tetragonal WFePt2 in No. 123, Hf_W center, 1 out of 8 by DFT (r2SCAN) -> DOS within ~0.4 eV of EF 0.530 states/eV per atom, spin polarisation of the electronic states near the Fermi level -26.14 %, net spin magnetisation per cell 28.2 Bohr magnetons, largest single-site spin moment (m_max) 3.232 Bohr magnetons
hexagonal HfFePd6 in No. 194, Au_Pd center (site 2 of 2), 1 out of 24 by DFT (LDA) -> DOS within ~0.4 eV of EF 0.653 states/eV per atom, spin polarisation of the electronic states near the Fermi level -34.10 %, net spin magnetisation per cell 15.92 Bohr magnetons, largest single-site spin moment (m_max) 3.214 Bohr magnetons
tetragonal Sr2Ir2InSi in No. 99, neutral v_Sr center (9-fold site), calculated in a cell of 24 atoms by r2SCAN+SOC -> DOS within ~0.4 eV of EF 0.376 states/eV per atom
B2 ruthenium monosilicide, Sb_Si center, 1 out of 16 by r2SCAN+SOC (remark: doubtful: the average over energy may be far from the value at the Fermi level itself, and can even change the other way) -> DOS within ~0.4 eV of EF 0.226 states/eV per atom
rhombohedral K3Mn2O8 in No. 166 by DFT (LDA) -> DOS within ~0.4 eV of EF 0.467 states/eV per atom, spin polarisation of the electronic states near the Fermi level 55.06 %, largest single-site spin moment (m_max) 0.418 Bohr magnetons
monoclinic PdAu3Al in No. 12, neutral N_i center, calculated in a cell of 30 atoms by OFR2 -> DOS within ~0.4 eV of EF 0.295 states/eV per atom
Sc5RhPd4 in P4/mmm, neutral Sc-on-Pd antisite (14-fold site), 40-atom cell by DFT (PBEsol) -> DOS within ~0.4 eV of EF 0.767 states/eV per atom
monoclinic Y6BiSe5 in No. 12 by HSE03 -> DOS within ~0.4 eV of EF 0.419 states/eV per atom
trigonal InSnSb in No. 156 by HSEsol -> DOS within ~0.4 eV of EF 0.342 states/eV per atom
tetragonal LaAu2Ge2 in No. 129, neutral v_Ge center (5-fold site), calculated in a cell of 30 atoms by SG4 -> DOS within ~0.4 eV of EF 0.425 states/eV per atom
rhombohedral HfAs in No. 160, Ta_Hf center (site 2 of 2), 1 out of 14 by DFT (r2SCAN) -> DOS within ~0.4 eV of EF 0.355 states/eV per atom
tetragonal MgTi2Rh3 in No. 123, Pd_Rh center (next to 4 Mg, 6 Rh and 4 Ti), 1 out of 12 by OFR2 -> DOS within ~0.4 eV of EF 0.835 states/eV per atom
TaTi3C4 in Cmmm, Hf substituting for Ti (site 1 of 2), 1 in 12 by vdW-DF2 -> DOS within ~0.4 eV of EF 0.251 states/eV per atom
monoclinic MgPd6Ag5 in No. 12, neutral v_Pd center (next to 6 Ag, 2 Mg and 4 Pd), calculated in a cell of 36 atoms by rev-vdW-DF2 -> DOS within ~0.4 eV of EF 0.496 states/eV per atom
In4Bi3 in R-3, neutral Bi-on-In antisite (site 1 of 3), 28-atom cell by DFT (r2SCAN) -> DOS within ~0.4 eV of EF 0.464 states/eV per atom
Co2In3 in P-3m1, neutral Co vacancy, 30-atom cell by DFT (r2SCAN) (remark: doubtful: the cells may differ in a second way, such as a distortion that only some of them made, so their differences needn't come from the stated change) -> DOS within ~0.4 eV of EF 0.553 states/eV per atom, spin polarisation of the electronic states near the Fermi level -44.75 %, net spin magnetisation per cell 12.34 Bohr magnetons, largest single-site spin moment (m_max) 1.514 Bohr magnetons
monoclinic Pb3CdSn2Te6 in No. 6, neutral v_Sn center (site 1 of 2), calculated in a cell of 24 atoms by hybrid DFT (HSE06) -> DOS within ~0.4 eV of EF 0.222 states/eV per atom
tetragonal Ti2MoSb in No. 123, Ag_Ti center, 1 out of 16 by hybrid DFT (HSE06) -> DOS within ~0.4 eV of EF 0.494 states/eV per atom
cubic Na3AuIn2 in No. 227, neutral Au_Na center, calculated in a cell of 24 atoms by DFT (PBEsol) -> DOS within ~0.4 eV of EF 0.334 states/eV per atom
monoclinic Zr3TiMoC5 in No. 8, neutral v_C center (site 5 of 5), calculated in a cell of 30 atoms by DFT (r2SCAN) -> DOS within ~0.4 eV of EF 0.219 states/eV per atom
orthorhombic TaNb2WSe8 in No. 25, neutral Se_Ta center, calculated in a cell of 48 atoms by rVV10 -> DOS within ~0.4 eV of EF 0.537 states/eV per atom
hexagonal ZrCuGa in No. 187, Hf_Zr center (site 1 of 2), 1 out of 12 by r2SCAN+SOC -> DOS within ~0.4 eV of EF 0.391 states/eV per atom
tetragonal CrPd5P in No. 123 by hybrid DFT (HSE06) (remark: doubtful: the cells may be in different spin or electronic states, so their differences needn't come from the stated change) -> DOS within ~0.4 eV of EF 0.312 states/eV per atom, spin polarisation of the electronic states near the Fermi level 44.07 %, largest single-site spin moment (m_max) 3.813 Bohr magnetons
tetragonal RuSn2 in No. 140 by SOGGA11 -> DOS within ~0.4 eV of EF 0.645 states/eV per atom